DFT results

m-HfO₂, S incorporated on the O sublattice paired with Sr incorporated on the Hf sublattice, charge -1, spin 1/2, on the O site with 3 Hf at a mean 2.08 Å, about C1 symmetry, nucleus: Hf with 7 O at 2.06 to 2.25 Å and 1 S at 2.73 Å, 2.73 Å from the atom with the most spin
functional: DFT-HSE06
remark: this charge is never the stable one; the isotropic part lacks core polarization
¹⁷⁷Hf Fermi contact hyperfine interaction: -11.3 MHz
¹⁷⁷Hf dipolar HFC A_dip (A∥ = A_iso + 2A_dip): 0.32 MHz